reaction CoCp2* → Co(Cp)* + (Cp)* on Co/Si-terminated CoSi(100) precovered with 5.1 CH3 per nm², slab area 1.56 × 10⁻¹⁴ cm² per cell | optB88-vdW//rev-vdW-DF2 (remark: the same calculation in rev-vdW-DF2 missed its lab check on clean surfaces' barriers; a lower path may have been missed; DFT didn't follow the whole path) | reaction barrier measured from the adsorbed reactant: 1.92 eV | saddle-point energy with respect to the gaseous reactant: 0.90 eV
4H-SiC (space group P63mc), Ba on C's site, 4H polytype, hexagonal (h) C site, charge +2, 2 unpaired electrons, no free-carrier scattering, 1e20 defects/cm³ | PBEsol (partly with r2SCAN force constants) + T-matrix and Boltzmann transport (remark: the same calculation in r2SCAN missed its lab check on dopants that give free carriers; the defect's scattering is probably a little low; leaves out scattering by the defect's spin or reorientation; from a small supercell, whose images affect the defect strongly; sensitive to a small gap between the defect's levels) | in-plane (⊥ c) lattice thermal conductivity at 300 K: 114 W m-1 K-1 | phonon thermal conductivity parallel to the c-axis at T = 300 K: 107 W m-1 K-1
inward diffusive transport of F at the mixed Ni–Si termination of NiSi(010), axis order b < a < c, weakest-bound atom of the adsorbed F layer, 5.2 nm⁻² or 3 per cell, with the others on the surface, most stable surface site to most stable site (depth ≤ 2.15 Å) | RPBE on rescaled rev-vdW-DF2 geometries (remark: not checked against measurements; the saddle leads to a state with a displaced host atom) | overall barrier height excluding zero-point energy: 4.02 eV
gas-phase ligand exchange Co(acac)2 + AlH(CH3)2 → CoH(acac) + Al(acac)(CH3)2, acac: acetylacetonate | transition-state theory with Eckart tunneling on ωB97M-V//ωB97X-D3(BJ) (remark: not checked against measurements; in ωB97M-V at 300 °C it's limited by collisions, so only an upper bound; overstated, as the saddle lies below the reactants) | log10 of the fraction of collisions leading to reaction at 100 °C (high-pressure limit): 0.0 | log10 of the fraction of collisions leading to reaction at 200 °C (high-pressure limit): 0.0 | log10 of the fraction of collisions leading to reaction at 300 °C (high-pressure limit): 0.0 | log10 of the fraction of collisions leading to reaction at 400 °C (high-pressure limit): -0.2